Calculated properties

r²SCAN predicts that HfSiO4 [P21/m] has a mean Si-site bond distance (CN = 7) of 2.032 Å.